{"compound": "CCO on Ru(10-15)", "method": "optB88-vdW//rev-vdW-DF2", "remark": "the same calculation in rev-vdW-DF2 missed its lab check", "formation energy (against CH4(g), H2O(g) and H2(g)) [eV]": 2.15}
{"compound": "gas-phase reaction Zr(MeCp)Br3 → Zr(MeCp)Br2 + Br", "method": "a collision-limit estimate on PBE0-D3(BJ)", "remark": "not checked against measurements", "log10 of an upper bound on the high-pressure rate constant in s⁻¹ (200 °C)": -25.6, "log10 of an upper bound on the high-pressure rate constant in s⁻¹ (300 °C)": -18.1, "log10 of an upper bound on the high-pressure rate constant in s⁻¹ (400 °C)": -12.8}
{"compound": "amorphous 5:1:3 indium-gallium-zinc oxide", "system": "O atom (bonded to 1 Ga and 2 Zn; 3.69 Å from the defect) at interstitial H (charge +1; as a hydroxyl; nearest metals Zn at 2.4 Å, In at 2.5 Å, In at 2.8 Å, In at 3.0 Å and In at 3.1 Å)", "method": "LAK on r²SCAN geometries", "remark": "such values missed their lab check; a learned potential made the glass", "quadrupole coupling C_Q of ¹⁷O [MHz]": 4.56}
{"compound": "amorphous 4:2:3 indium-gallium-zinc oxide", "system": "In atom (bonded to 4 O at 1.99 to 2.12 Å), defect-free quenched configuration #3", "method": "DFT (r2SCAN)", "remark": "such values missed their lab check, which had only other elements; a learned potential made the glass", "quadrupole coupling C_Q of ¹¹⁵In [MHz]": -281, "field-gradient asymmetry η": 0.66}
{"compound": "hydrogenated amorphous silicon carbonitride (SiCN:H) with 39% H (modelled as Si36N22C28H54)", "system": "reaction Si-N + HBr → Si-Br + H-N of one molecule with one Si-N bond, lowest found in a search over such bonds", "method": "PBE0-D3(BJ) on r²SCAN+rVV10 geometries", "remark": "barely checked against measurements; the glass is a bond-switching model; probably about 0.2 eV too low, to judge by coupled cluster on molecules", "transition-state energy (relative to the free gas and the empty glass) [eV]": -0.15}
{"compound": "Rh_Nb in a-NbN", "system": "site-averaged", "method": "PBEsol on r²SCAN geometries", "remark": "not checked against measurements; a learned potential made the glass", "substitution energy (against bulk Rh and bulk Nb) [eV]": 2.31}
{"compound": "pristine (010) facet of Pnma NiSi (smallest lattice constant b)", "system": "surface Ni atom (bonded to 5 Si, and to Cr of the adsorbate; 0.1 Å above the adsorbate-free surface's top heavy atom) beside reacted Cr(CO)6 (split into C5CrO5 (on Ni and Si) and CO (on Ni)), 0.89 nm⁻² coverage", "method": "PBEsol ΔSCF on r²SCAN+rVV10 geometries", "remark": "its lab check passed, but had no case like this; the thin slab distorts; the surface is metastable, as it has a lower form; other products may be lower", "core-level Ni 2p3/2 binding-energy shift (relative to the substrate's own line) [eV]": -0.71}
{"compound": "molecular O2 at an interstitial site in a-InGaZnO4", "system": "for E_F at the CB minimum and a reservoir of O2 gas, at the edge of a void where it settles at charge 0 as triplet O2 with a 2.62 Å O–In bond, the remaining O having zero metal coordination", "method": "hybrid DFT (HSE06)", "remark": "a learned potential made the glass; not checked against measurements, and a related check on crystals missed; without dispersion; one site in one model; includes a lasting rearrangement of the glass", "formation energy (charge -2) [eV]": -0.59}
{"compound": "gas-phase ion-pair formation e⁻ + Ge(tBu)Cl3 → GeCl3⁻ + tBu⁺ + e⁻", "method": "r²SCAN-D4//ωB97X-D3(BJ)", "remark": "not checked against measurements", "thermochemical threshold energy at 0 K [eV]": 5.83}
{"compound": "the gas-phase dissociation SbCl⁻ → Sb⁻ + Cl", "method": "ωB97M-V//ωB97X-D3(BJ)", "remark": "not checked against measurements", "dissociation energy at 0 K [eV]": 3.64}
{"compound": "MoO2(CH3)Br* dissociation into MoO2Br* and CH3* on Mo(110)", "method": "rev-vdW-DF2", "remark": "this method missed its lab check", "activation barrier from the adsorbed reactant [eV]": 0.31}
{"compound": "clean NiAl(110) surface", "system": "surface Ni atom (bonded to 6 Al and 4 Ni, and to O of the adsorbate; 0.2 Å below the adsorbate-free surface's top heavy atom; one of 2 alike) beside reacted O2 (split into 2 × O (on Al and Ni)), 1.08 nm⁻² coverage", "method": "RPBE ΔSCF on r²SCAN+rVV10 geometries", "remark": "its lab check passed, but had no case like this; other products may be lower", "core-level Ni 2p3/2 binding energy (from the Fermi level, calibrated to one measured line) [eV]": 852.49, "core-level Ni 2p3/2 binding-energy shift (relative to the substrate's own line) [eV]": -0.38}
{"compound": "the reaction Mo(NH)Br2* → Mo(HBr)NBr* on Mo/N-terminated β-Mo2N(001)", "method": "harmonic transition-state theory on r²SCAN+rVV10//rev-vdW-DF2", "remark": "the same calculation in rev-vdW-DF2 missed its lab check on barriers", "log10 of the forward rate constant in s⁻¹ (200 °C)": -12.6, "log10 of the forward rate constant in s⁻¹ (300 °C)": -7.9, "log10 of the forward rate constant in s⁻¹ (400 °C)": -4.6, "log10 of the backward rate constant in s⁻¹ (300 °C)": 7.6}
{"compound": "Σ55 (9-52)[11-2] symmetric tilt grain boundary in fcc Cu", "method": "DFT (r2SCAN)", "remark": "may depend on the cell's size", "radius of the largest interstitial hole, to the nearest nucleus [Å]": 1.95}
{"compound": "tetragonal (P42/nmc) Hf0.5Zr0.5O2 doped with 12.5 at.% Ti (cation basis)", "system": "epitaxially strained to the (111) plane of the polar phase at 0% biaxial strain, in its own lowest-energy orientation, single Hf14Zr14Ti4O64 SQS", "method": "DFT (LDA)", "remark": "not checked against measurements; the tetragonal cell is distorted, and is tetragonal only on average", "mean optical permittivity": 5.54}
{"compound": "β-Si3N4(0001) termination carrying 6.0 NH2 + 6.0 NH per nm²", "system": "N atom (in C6H23HfN6Ti; bonded to H, Ti and Hf; donating an H bond to N) of the adsorbed product of the step Hf-N-H* + Ti(NMe2)4 → Hf-N-Ti(NMe2)3* + HNMe2 (earlier: HfCl4 binds at N-H and loses Cl as HCl, then NH3 replaces the grafted group's Cl with NH2, releasing HCl (three times)), 0.67 nm⁻² coverage", "method": "HSE06 ΔSCF on r²SCAN+rVV10 geometries", "remark": "not checked against measurements; the product may have lower forms", "core-level N 1s binding-energy shift (relative to N bonded to 2 C and Ti in gaseous Ti(NMe2)4) [eV]": -3.51}